At the hybrid DFT (HSE06) level, Tl2SrTe2 (P4/nmm) shows a calculated E_gap of 0.38 eV. According to DFT (r2SCAN), the (001) facet of alpha-dicobalt silicide has a work function Φ of 4.61 eV. According to DFT (r2SCAN), the (010) surface of K3WAsSe3 (Pnma) has an E_vac − E_VBM of 3.79 eV. According to DFT (r2SCAN), NaFe10Co12Bi2 (Pmmm) (remark: the magnetic order is undecided) has a magnetization M of 2.04 μB/atom. According to r²SCAN+rVV10, triclinic Na4O5Te (P-1) has a formation energy of -1.75 eV/atom. At the hybrid DFT (HSE06) level, orthorhombic GdMnS32Sc30Te16 (Pmm2) shows a calculated E_gap of 0.28 eV. According to hybrid DFT (HSE06), triclinic RbCa2Mo2O8(OH)·H2O (P1) has a calculated smallest valence-to-conduction band separation at the same k-point of 5.18 eV, a calculated Eg (with SOC) of 5.17 eV, a mass density of 3.25 g/cm3 and a ΔE vs. competing phases of 31 meV atom⁻¹. At the DFT (r2SCAN) level, a neutral vacancy on the O sublattice (VO) in cubic barium aluminum tantalate (Fm-3m) (under oxygen-rich conditions) shows a defect formation enthalpy ΔHf of 7.00 eV.